Calculated properties

Formula	Symmetry	Case	Method	Remark	Result
cubic Al2 C1 Mo3	P4_132	substitutional Cr impurity at the Mo site (Cr_{Mo}), substitution level 1/12	PBEsol+SOC	-	DOS near E_F (about ±0.4 eV) 0.652 states/eV per atom; total spin moment m_s of the cell 1.591 Bohr magnetons; maximum atom-resolved spin moment 1.461 Bohr magnetons; highest atom-resolved orbital moment m_L in absolute value 0.006 Bohr magnetons
rhombohedral Ag3 Ga2	R-3	-	MS-PBEl	doubtful	DOS near E_F (about ±0.4 eV) 0.252 states/eV per atom
tetragonal Pd1 Ru1 Sc2	P4/mmm	-	PBEsol	-	atomic volume 16.6 Å3/atom
monoclinic Hg1 I4 Sn1 Tl2	C2/m	-	r2SCAN	-	a-axis lattice constant 14.56 angstrom; b lattice parameter 4.711 angstrom; lattice constant c 10.05 angstrom
hexagonal Fe2 Ge1(10-10)	P-62m	thickness t = 11.4 Å	PBEsol+DMFT	-	largest long-lived d-shell local moment in the paramagnetic state 2.333 Bohr magnetons; largest instantaneous d-shell magnetic moment 2.611 Bohr magnetons
monoclinic Al1 In3 Se6	Cm	substitutional Hg impurity at the In site (Hg_{In}) (4-fold site), substitution level 1/12	DD-RSH-CAM	-	maximum atom-resolved spin moment 0.186 Bohr magnetons
La3Pt2Pd2Ge4	Immm	-	rMS-RPBEl	-	DOS near E_F (about ±0.4 eV) 0.652 states/eV per atom
spinel GeCu2O4	I41/amd	Al substituting for Cu, 1 in 8	HSE06	doubtful	total spin moment m_s of the cell 0.500 Bohr magnetons; maximum atom-resolved spin moment 0.772 Bohr magnetons
cubic Sn1 Ta1(001)	P2_13	thickness t = 10.8 Å	optB88-vdW	-	electron work function 4.31 eV
triclinic Lu4 O12 Zr3	P1	-	PBEsol	-	G_H 78.84 GPa; Young's modulus (Voigt–Reuss–Hill average) 206.9 GPa; Poisson's ratio (Hill) 0.312
monoclinic Hf1 Se8 Ta2 Zr1	Cm	substitutional Nb impurity at the Ta site (Nb_{Ta}) (site 2 of 2), substitution level 1/4	HSE06	-	DOS near E_F (about ±0.4 eV) 0.329 states/eV per atom
orthorhombic Ir2 Ni1(001)	Pnma	thickness t = 11.8 Å	LDA	-	electron work function 5.11 eV
monoclinic Nb1 S3 Se3 Sn2	Cm	-	LDA	-	DOS near E_F (about ±0.4 eV) 0.273 states/eV per atom
YSc7N8	Fm-3m	neutral N vacancy (next to 6 Sc), 32-atom cell, from the pure elements	r2SCAN	doubtful	E_form 3.83 eV
Mg2Zr3O8	C2/m	V substituting for Zr (site 2 of 2), 1 in 6	r2SCAN	-	ΔE_sub 3.28 eV
tetragonal As1 Mn1 Pd1 Pt4	P4/mmm	-	PBEsol	-	DOS near E_F (about ±0.4 eV) 0.431 states/eV per atom; spin polarization near the Fermi level 39.18 %; maximum atom-resolved spin moment 3.939 Bohr magnetons
monoclinic Cu2 In2 Sb1	C2/m	substitutional Li impurity at the Cu site (Li_{Cu}), substitution level 1/12	HSE06	doubtful	ΔE_sub -0.79 eV
cubic Cr1 Pt12 V3	Im-3m	-	LDA	-	magnetization M 0.40 Bohr magnetons per atom
hexagonal Br1 Ca1 H1 S1(11-20)	P6_3mc	thickness t = 8.7 Å	LDA	doubtful: it includes the strain energy of another functional's geometry	surface energy σ 0.36 J/m2
tetragonal Cd1 Mg1 P4 Si2	I-4	-	GW (G0W0 from r2SCAN)	-	calculated largest energy gap near the Fermi level 2.137 eV; calculated occupied-unoccupied gap 2.137 eV
Nb3Ru	P4/mmm	neutral Ru-on-Nb antisite (next to 4 Nb and 4 Ru), 32-atom cell	r2SCAN	-	DOS near E_F (about ±0.4 eV) 0.656 states/eV per atom
monoclinic Hf1 N2 Zr1(010)	C2/m	thickness t = 6.3 Å	r2SCAN	-	avg. NN distance r_NN 2.129 angstrom; slab thickness d between the centres of the outermost atoms 4.674 angstrom; shortest interatomic distance 2.056 angstrom
IrZn8	-	(100) film, about 8 Å thick ({110} on the underlying cubic axes), with Cd for the outermost Zn	optPBE-vdW	doubtful	DOS near E_F (about ±0.2 eV) 0.345 states/eV per atom
MnFePdNi	P3m1	(11-20) surface, 5.1 Å film	HSE06	-	calculated band gap E_g 0.00 eV
orthorhombic Ni1 Ti1(010)	Pnma	thickness t = 8.1 Å	PBEsol	-	DOS near E_F (about ±0.2 eV) 1.157 states/eV per atom
TlCdBr3	Pnma	(010) surface, 6.1 Å film	HSE06	-	calculated band gap E_g 4.39 eV
Cr2TaNbC4	R-3m	(11-20) surface, 7.7 Å film	r2SCAN+rVV10	-	magnetization M 0.58 Bohr magnetons per atom
tetragonal Au3 Pt1(100)	I4/mmm	thickness t = 8.2 Å	LDA	-	DOS near E_F (about ±0.2 eV) 0.335 states/eV per atom
Ca2MgPd3Sb4	P-4m2	Cd substituting for Ca, 1 in 8	r2SCAN+SOC	-	DOS near E_F (about ±0.4 eV) 0.347 states/eV per atom
rhombohedral Ag1 Ca3 S8 Y3	R-3m	neutral Y-site vacancy (V_{Y}), 30 atoms/cell	PBEsol	-	total spin moment m_s of the cell 1 Bohr magnetons; maximum atom-resolved spin moment 0.231 Bohr magnetons
Ga2Al3BN6	R3	neutral B vacancy, 48-atom cell, from the pure elements	r2SCAN	-	E_form 7.74 eV
monoclinic Ag1 Br1 Cl1	P2_1/m	-	r2SCAN+D3(BJ)	-	average spacing between adjacent layers 5.787 angstrom